First-principles data

Q: What does r2SCAN meta-GGA give for a neutral vacancy on the zirconium sublattice in trigonal ZrHf2S4Te2 (space group P3m1) (supercell size: 36 atoms, reference: pure elements) (remark: doubtful: it includes the strain energy of another functional's geometry)?
A: The E_f is 5.0 eV.

Q: What does DFT-LDA give for a neutral technetium interstitial in rhombohedral TcCsCl6 (space group R-3m) (supercell size: 32 atoms, reference: pure elements) (remark: doubtful: it includes the strain energy of another functional's geometry)?
A: The E_f is 2.0 eV.

Q: What does DFT (PBEsol) give for a neutral Si vacancy (site 3 of 3) in La2Ni3ZnSi4 (space group P-4m2) (30-atom cell, from the pure elements)?
A: The E_f is 2.8 eV.

Task: estimate the SevenNet-l3i5 (machine-learned potential) result for a neutral Se vacancy (site 3 of 3) in PdNb2Se6 (space group C2/m) (27-atom cell, from the pure elements) (remark: doubtful: it includes the strain energy of another functional's geometry).
Answer: E_f 1.3 eV

Task: estimate the PBEsol+SOC result for a neutral vacancy on the aluminum sublattice in cubic AlPt7 (space group Fm-3m) (32-atom simulation cell, Al-rich chemical potentials) (remark: doubtful).
Answer: E_f 3.1 eV

Q: What does r2SCAN-L give for a neutral vacancy on the titanium sublattice in orthorhombic ZrTiCuS4 (space group Imma) (supercell size: 28 atoms, reference: pure elements) (remark: doubtful: it includes the strain energy of another functional's geometry)?
A: The E_f is 3.6 eV.

Q: What does PET-MAD-S 1.6 (machine-learned potential) give for a neutral S interstitial in MgY2S4 (space group Cmc21) (42-atom cell, from the pure elements)?
A: The E_f is 1.6 eV.

Q: What does HSE06 hybrid DFT give for a neutral vacancy on the oxygen sublattice (site 2 of 8) in monoclinic ZnCdGeO4 (space group Cm) (supercell size: 28 atoms, reference: pure elements) (remark: doubtful: it includes the strain energy of another functional's geometry)?
A: The E_f is 3.2 eV.

Q: What does r2SCAN+D3(BJ)-ATM give for a neutral O interstitial in Ti10CuSb5 (space group C2) (32-atom cell, from the pure elements)?
A: The E_f is -4.3 eV.

Task: estimate the r2SCAN meta-GGA result for a neutral vacancy on the gallium sublattice (4-fold site) in tetragonal Ga5ZnO8 (space group I-4m2) (supercell size: 28 atoms, reference: pure elements).
Answer: E_f 1.5 eV

Task: estimate the DFT (PBEsol) result for a neutral boron-on-cobalt antisite defect (4-fold site) in orthorhombic Co5B2Si (space group Fmmm) (supercell size: 32 atoms, reference: pure elements) (remark: doubtful: it relaxed to a cell whose proportions differ from the given one's by over 8%).
Answer: E_f 0.3 eV

Q: What does SG4 give for a neutral mercury-on-zinc antisite defect (site 4 of 4) in monoclinic Zn4Hg2STe5 (space group Cm) (supercell size: 36 atoms, reference: pure elements) (remark: doubtful: it includes the strain energy of another functional's geometry)?
A: The E_f is 0.5 eV.

Task: estimate the rMS-RPBEl result for a neutral vacancy on the gallium sublattice in tetragonal ordered Sc3In0.5Ga0.5 (space group P4/mmm) (supercell size: 32 atoms, reference: pure elements) (remark: doubtful: it includes the strain energy of another functional's geometry).
Answer: E_f 3.6 eV

Task: estimate the r2SCAN+SOC result for a neutral Pt vacancy (site 2 of 3) in Ca2Pt4Zn3Ga (space group P-4m2) (30-atom cell, from the pure elements) (remark: doubtful: it includes the strain energy of another functional's geometry).
Answer: E_f 1.6 eV

Q: What does DFT (PBEsol) give for a neutral vacancy on the oxygen sublattice (site 5 of 5) in triclinic H2CuSeO5 (space group P-1) (supercell size: 36 atoms, reference: pure elements)?
A: The E_f is 0.9 eV.

Task: estimate the r2SCAN meta-GGA result for a neutral vacancy on the lead sublattice (next to 1 S and 5 Se) in orthorhombic Pb8SSe6Te (space group Cmmm) (supercell size: 32 atoms, reference: pure elements).
Answer: E_f 2.6 eV